Simulation summary

[rVV10] 2H-VS2: magnetic moment = 0.3 μB per atom
[HSE12] RbOsF6 (R-3m, rhombohedral): magnetic moment = 0.4 μB per atom
[hybrid DFT (HSE06)] Ba2CrSbO6 (Fm-3m), -0.75% biaxial strain in the (111) plane: magnetic moment = 0.3 μB per atom
[hybrid DFT (HSE06)] Zr2VRe (R-3m, rhombohedral): magnetic moment = 0.0 μB per atom
[hybrid DFT (HSE06)] CsNa2CeCl6 (R3, rhombohedral): magnetic moment = 0.1 μB per atom
[AM05] BaSrCrTaO6 (F-43m) (remark: not the ground state): magnetic moment = 0.3 μB per atom
[r2SCAN+rVV10] MgMnC2O6 (R-3, rhombohedral), -1.5% biaxial strain parallel to (10-10), zero out-of-plane strain: magnetic moment = 0.5 μB per atom
[DFT (r2SCAN)] PrNiC2 (Amm2, orthorhombic): magnetic moment = 0.6 μB per atom